We ran r²SCAN+rVV10 on GdYC2I2 (space group Cm) and found that its net magnetization is 0.00 μB/atom.
When HgCr2Se3S (space group #44) is calculated with r2SCAN, the net magnetization is 0.86 μB/atom.
We ran r2SCAN on Ti2VNi9 (space group #123) and found that its net magnetization is 0.10 μB/atom.
When Gd5Sn3O (space group #140) is calculated with r2SCAN, the net magnetization is 4.22 μB/atom.
When NaCuCrCl6 (space group #5) is calculated with r²SCAN+U, the net magnetization is 0.00 μB/atom.
We ran r²SCAN+U on Sr2TiMoO6 (space group #14) and found that its net magnetization is 0.00 μB/atom.
We ran r²SCAN+U on chromium niobate (CrNbO4) (space group #60) and found that its net magnetization is 0.00 μB/atom.
When Ca4GaN (space group Cmcm) is calculated with r²SCAN+rVV10, the net magnetization is 0.04 μB/atom.
When sodium chromium pyrophosphate (NaCrP2O7) (space group #14) is calculated with r²SCAN+U, the net magnetization is 0.00 μB/atom.
When La4RuAg3 (space group P4/mmm) is calculated with r2SCAN, the net magnetization is 0.00 μB/atom.
We ran r2SCAN on Ta3Co (space group Pm-3n) and found that its net magnetization is 0.00 μB/atom.
We ran r2SCAN on Ti2AuZn6 (space group #65) and found that its net magnetization is 0.00 μB/atom.
When BaCo8P4 (space group #87) is calculated with r2SCAN, the net magnetization is 0.00 μB/atom.
We ran r²SCAN+rVV10 on Tl6MnTaS8 (space group #215) and found that its net magnetization is 0.12 μB/atom.
We ran r²SCAN+U on Ag3MnCl6 (space group #14) and found that its net magnetization is 0.40 μB/atom.
When Cs5AmO6 (space group C2/m) is calculated with r2SCAN, the net magnetization is 0.17 μB/atom.